Task: estimate the r2SCAN+U result for Vac_O^0 in Ba8Co5Ge7O28 in No. 1 (O-rich conditions).
Answer: formation energy 2.41 eV

Q: What does r2SCAN+D4 give for the La6C2As5H6 (0001) surface in No. 166?
A: The work function is 2.24 eV.

Q: What does r2SCAN give for Ca5Ge2Po2 in Cmce?
A: The magnetic moment is 0.00 μB per atom.

Task: estimate the r2SCAN+rVV10 result for PuB6O12 in R-3.
Answer: shear modulus 27 GPa and Young's modulus 70 GPa